With HSEsol, we obtain for a sheet of HfS2 a theoretical Eg of 2.06 eV.

Calculations on MnS (R3̄m) (biaxially strained by +1.5% in the (101̄0) plane) with DFT-PBEsol yield a theoretical Eg of 0.36 eV.